{"formula": "Ga₂Ir₂La", "sg": "I4/mmm", "xc": "MACE-MPA-0 (machine-learned potential)", "VRH shear modulus G [GPa]": 46.17, "E_VRH [GPa]": 121.0, "c11 [GPa]": 163.6, "c12 [GPa]": 75.79, "c13 [GPa]": 79.29, "c33 [GPa]": 160.8}
{"formula": "Mg2Zn2SnGeO8", "sg": "C2/m", "xc": "WC", "direction-averaged hole mass mh (harmonic mean) [mₑ]": 1.609, "ΔE_mix vs. Imma MgZnSnO₄ and Imma MgZnGeO₄ [meV per atom]": 9.538}
{"formula": "GaCdAsS", "sg": "R3m", "xc": "r²SCAN", "formation enthalpy [eV per atom]": -0.6}
{"formula": "Al₂Co₃W", "sg": "P4/mmm", "case": "(001) biaxial strain, ε∥ = +1.5%, ε⊥ = 0", "xc": "EAM (force field)", "remark": "doubtful: it relaxed to a cell whose proportions differ from the given one's by over 8%", "ΔE vs. the undeformed cell [meV per atom]": 5.488, "average in-plane stress (σxx + σyy)/2 (tensile > 0) [GPa]": 4.159}